Computed values

Formula  Symmetry  System  Theory  Remark  ΔEf [eV]
La2Pd3Zn4Al  P-4m2  neutral Zn vacancy (site 2 of 3), 30-atom cell, from the pure elements  r²SCAN  -  1.09
Na16Ba6N  Im-3m  neutral Ba-site vacancy (VBa), 46-atom cell, from the pure elements  PET-OMat-S (machine-learned potential)  -  0.50
Fe2Zn2OTe3  P222_1  neutral Fe-site vacancy (VFe), 32-atom cell, from the pure elements  r²SCAN  doubtful: it relaxed to a cell whose proportions differ from the given one's by over 8%  -0.04
InGa5PAs5  Pm  neutral F interstitial (F(i)), 24-atom cell, from the pure elements  HSE06  doubtful: it includes the strain energy of another functional's geometry  -1.30
Cd4ZnSe4Te  Cm  neutral Se-site vacancy (VSe) (site 2 of 4), 30-atom cell, from the pure elements  PET-OMAD-S (machine-learned potential)  -  2.64
RhPd3  Pm-3m  neutral Pd-site vacancy (VPd), 32-atom cell, Rh-rich  HSE06  doubtful: it includes the strain energy of another functional's geometry  1.54
BaSr2Mg  C2/m  neutral Sr-on-Ba antisite, 32-atom cell, from the pure elements  PBEsol  -  0.07
Rb2KNbO4  I-42m  neutral O interstitial (O(i)), 32-atom cell, from the pure elements  r²SCAN  -  0.18
cubic CsCdCl3  Pm-3m  neutral Cd vacancy, 40-atom cell, from the pure elements  SevenNet-l3i5 (machine-learned potential)  -  2.78
Ti2V2CrC5  R3m  neutral C-site vacancy (v(C)) (next to 3 Cr and 3 Ti), 40-atom cell, from the pure elements  r²SCAN  doubtful  0.47
SnGe4  C2/m  neutral Ge-site vacancy (VGe) (site 3 of 4), 30-atom cell, Sn-rich  PBEsol  doubtful: it relaxed to a cell whose proportions differ from the given one's by over 8%  1.89
HgSe  Pnma  neutral Hg interstitial (Hg(i)), 32-atom cell, Hg-rich  PBEsol+D3  doubtful: it includes the strain energy of another functional's geometry  1.04
LaIr3Ni2  P6/mmm  neutral La-on-Ni antisite, 36-atom cell, from the pure elements  PBEsol  -  1.85
Sc8N5  R-3m  neutral Sc-site vacancy (VSc) (site 3 of 4), 52-atom cell, Sc-rich  PET-OMat-S (machine-learned potential)  -  4.77
PdGaF6  P-1  neutral Ga-site vacancy (VGa), 32-atom cell, from the pure elements  r²SCAN  -  8.13
Ca2Ni3CuSi2  P3m1  neutral Si-on-Cu antisite defect (SiCu), 32-atom cell, from the pure elements  PBEsol  doubtful  -0.53